Simulation summary

Compound; Space group; Case; Method; Remark; Result
CuAl2; #140; random substitution of aluminum by magnesium, 11.9 defects per 100 lattice sites, i.e. 18% of the Al sublattice, static lattice, directionally averaged; PBEsol + Kubo-Greenwood; -; "residual resistivity 19.8 μΩ cm; residual resistivity per defect concentration 1.7 μΩ cm per % of sites"
amorphous In-Ga-Zn oxide (In:Ga:Zn = 2:3:1); -; "In atom (with a share of the trapped electrons; neighbours O at 2.19, 2.20, 2.26, 2.28 and 2.44 Å; nearest metal Ga at 3.07 Å; 1.91 Å from the defect) at an O vacancy (charge 0; the missing O was bonded to 2 In and 2 Ga; nearest metals Ga at 1.7 Å, In at 1.9 Å, Ga at 2.6 Å, In at 2.7 Å and Ga at 3.6 Å)"; r2SCAN; a learned potential made the glass; gain of s electrons in the atom's sphere (relative to the same atom without the defect) 0.07
the reactant complex of the gas-phase oxidative addition Co(CO)3 + HBr → CoHBr(CO)3; -; doublet; ωB97X-D3(BJ); -; "entropy at 298 K and 1 bar relative to the separated reactants -113.2 J/(mol K); total Hirshfeld charge on the first reactant's atoms -0.21 e; net spin population on the first reactant's atoms 0.98"
alpha-quartz GeO2; -; H(i)–N(O), charge +1, spin 1/2, about C1 symmetry, nucleus: O with 2 Ge at 1.74 to 1.75 Å, 3.28 Å from the atom with the most spin; r²SCAN on HSE06 geometries; -; "quadrupole coupling eQVzz/h of ¹⁷O -7.13 MHz; net spin on the atom (in its Voronoi cell) 0.007 electrons"